When CoNiCu [P3m1, trigonal] is calculated with PBE, the heat of formation is 0.06 eV/atom. When Cd4SeTe3 [P4/mmm, tetragonal] is calculated with LAK (remark: doubtful: it includes the strain energy of another functional's geometry), the heat of formation is -0.41 eV/atom. When Cd3MnO4 [Pm-3m] is calculated with PBEsol, the heat of formation is -1.08 eV/atom. When Fe4SeTe3 [P-6m2, hexagonal] is calculated with PBEsol, the heat of formation is -0.02 eV/atom. We ran PBEsol on Ru3AuAlB7 [Pm, monoclinic] and found that its heat of formation is -0.04 eV/atom. We ran LDA on MgZnO2 [Pmc2_1, orthorhombic] (remark: doubtful: it includes the strain energy of another functional's geometry) and found that its heat of formation is -2.29 eV/atom. When TiNbN2 [C2/m] is calculated with PBEsol, the heat of formation is -1.60 eV/atom. When HfSiN2O [Cc, monoclinic] is calculated with PBE (remark: doubtful: it includes the strain energy of another functional's geometry), the heat of formation is -1.87 eV/atom. When CuLaTe2 [R-3m, rhombohedral] is calculated with SevenNet-0 (machine-learned potential), the heat of formation is -0.85 eV/atom. When Ti6GaPb [Pm-3] is calculated with revPBE (remark: doubtful: it includes the strain energy of another functional's geometry), the heat of formation is -0.14 eV/atom. When Zr4SiO10 [R-3m, rhombohedral] is calculated with PBE (remark: doubtful: it includes the strain energy of another functional's geometry), the heat of formation is -2.96 eV/atom. We ran MACE-MPA-0+D3(BJ) (machine-learned potential) on yttrium orthoaluminate [R32, rhombohedral] and found that its heat of formation is -3.33 eV/atom. In the lab, YAlO3 (perovskite, Pnma) shows a formation enthalpy of -1813.4 kJ/mol (298 K).